[r²SCAN] Mg4CuPdGe2 in P-6m2, +2% uniaxial strain along [1-100], other dimensions held: average nearest-neighbor distance = 2.694 Å, distance from palladium to the closest atom in its first coordination shell = 2.522 Å, maximum first-shell bond length around palladium = 2.536 Å
[PBEsol] Au₂HgSiS₃Se in #8, lattice parameters set to Ag₂HgSiS₃Se values: average nearest-neighbor distance = 2.273 Å
[PBEsol] Hf2Ga3 in Cmcm, +1.5% uniaxial strain along [010], other dimensions held: average nearest-neighbor distance = 2.632 Å, distance from hafnium to the closest atom in its first coordination shell = 2.817 Å, maximum first-shell bond length around hafnium = 3.130 Å
[HSE06] Ba₄Al₆O₁₂Te in #217, lattice parameters set to Sr₄Al₆O₁₂Te values: average nearest-neighbor distance = 1.956 Å, mean distance between the barium site and the 3 closest atoms = 2.651 Å
[r²SCAN] Ge₅Si₄C in #44, ε_biax = +1% in the (001) plane, all other strains zero: average nearest-neighbor distance = 2.305 Å, distance from germanium to the closest atom in its first coordination shell = 2.367 Å, maximum first-shell bond length around germanium = 2.414 Å
[r²SCAN] WC-type NbN, strained +3% in shear between [0001] and [112̄0]: average nearest-neighbor distance = 2.203 Å, distance from nitrogen to the closest atom in its first coordination shell = 2.203 Å, maximum first-shell bond length around nitrogen = 2.260 Å
[PBEsol] RbCeS₂ in #166, strained +2.25% in shear between [112̄0] and [0001]: average nearest-neighbor distance = 2.933 Å, distance from sulfur to the closest atom in its first coordination shell = 2.819 Å, maximum first-shell bond length around sulfur = 2.837 Å
[r²SCAN] Zr₃Ir in #223, lattice parameters set to Nb₃Ir values: average nearest-neighbor distance = 2.649 Å, mean distance between the zirconium site and the 14 closest atoms = 2.991 Å
[r²SCAN] MgV3Fe8 in R3m, on the lattice of MgTa3Fe8 (remark: doubtful): average nearest-neighbor distance = 2.540 Å, mean distance between the vanadium site and the 16 closest atoms = 2.866 Å
[HSE06] m-ZrO₂, strained +4.5% in shear between [100] and [010]: average nearest-neighbor distance = 2.077 Å, distance from zirconium to the closest atom in its first coordination shell = 2.016 Å, maximum first-shell bond length around zirconium = 2.304 Å
[r²SCAN] Pt3Tl7 in Im-3m, on the lattice of Pt3In7: average nearest-neighbor distance = 2.798 Å, mean first-shell distance at the Tl site = 2.899 Å
[PBEsol] MnRhCoGe in #216, +2% strain along [111], no Poisson relaxation: average nearest-neighbor distance = 2.535 Å, distance from germanium to the closest atom in its first coordination shell = 2.531 Å, maximum first-shell bond length around germanium = 2.602 Å
[PBEsol] Ti2CoN2 in I4/mmm, on the lattice of Hf2CoN2: average nearest-neighbor distance = 1.957 Å, mean distance between the titanium site and the 5 closest atoms = 2.179 Å
[r²SCAN] CuAgCdSiSe2Te2 in P1, on the lattice of CuAgCdGeSe2Te2: average nearest-neighbor distance = 2.492 Å, mean distance between the silicon site and the 4 closest atoms = 2.440 Å
[r²SCAN] LaPdCuCd in #160, lattice parameters set to LaPdCuZn values: average nearest-neighbor distance = 2.703 Å, mean distance between the cadmium site and the 6 closest atoms = 2.614 Å
[PBEsol] MnAl in #221, +1.5% strain along [111], no Poisson relaxation: average nearest-neighbor distance = 2.528 Å, distance from aluminum to the closest atom in its first coordination shell = 2.528 Å, maximum first-shell bond length around aluminum = 2.562 Å